At the GGA-PBE level, NiPtGeSi (space group Pmc21) (remark: doubtful: it includes the strain energy of another functional's geometry) shows a heat of formation of -0.45 eV/atom. At the GGA-PBE level, the (100) face of LiAgS (space group Cmcm) (6.8 Å film) (remark: doubtful: it includes the strain energy of another functional's geometry) shows a surface formation energy of 0.36 J/m2. According to GGA-PBEsol, the (11-20) face of AlGa3As4 (space group R3m) (8.0 Å film) has an E_vac − E_VBM of 5.08 eV. According to DFT-LDA, the (110) surface of Pt2Mo-type VNi2 (space group Immm) (8.1 Å film) has a work function φ of 4.95 eV.